Simulation summary

PbGeS₃ (P2₁) by r2SCAN+rVV10 => minimum optical phonon frequency at q = 0 40 cm^-1, highest vibrational frequency 445 cm^-1
barium zincate (BaZnO₂) (P3₁21) by r2SCAN+rVV10 => minimum optical phonon frequency at q = 0 78 cm^-1, top of the phonon spectrum at Γ with the LO–TO correction applied 640 cm^-1, average frequency of the IR-active modes 186 cm^-1
SnGeTe2 (P21/m) by r2SCAN+rVV10 => minimum optical phonon frequency at q = 0 23 cm^-1, top of the phonon spectrum at Γ with the LO–TO correction applied 175 cm^-1
ScSbO₃ (R3̄) by r2SCAN+D4 => minimum optical phonon frequency at q = 0 140 cm^-1, top of the phonon spectrum at Γ with the LO–TO correction applied 764 cm^-1, minimum eigenvalue of the static dielectric tensor 6.36